Computed values

r²SCAN predicts that RbPbI2Br (Pmmm) (started as P21/m) (remark: doubtful: it includes the strain energy of another functional's geometry) has an energy relative to the Pmmm structure of -0.03 meV/atom.
revPBE gives BrCsI2Pb (#123) (remark: doubtful: it includes the strain energy of another functional's geometry) an energy relative to the Pmmm structure of -34.89 meV/atom.